We ran DFT (r2SCAN) on orthorhombic Ca2SnGeN4 [Pmn21] and found that its barrier height for polarisation switching, upper bound is 120 meV per atom, its upper limit on the depth of the polar energy well is 120 meV per atom and its total-energy difference E(nonpolar reference) − E(polar) is 120 meV per atom.

When monoclinic SrAs2O4 [C2] is calculated with r2SCAN+rVV10, the barrier height for polarisation switching, upper bound is 51.8 meV per atom, the upper limit on the depth of the polar energy well is 51.8 meV per atom, the intrinsic coercive field E_c (upper bound) is 16.4 MV/cm and the total-energy difference E(nonpolar reference) − E(polar) is 51.8 meV per atom.

When orthorhombic Ag2SiSe3 [Cmc21] is calculated with r2SCAN+rVV10, the barrier height for polarisation switching, upper bound is 137 meV per atom and the upper limit on the depth of the polar energy well is 137 meV per atom.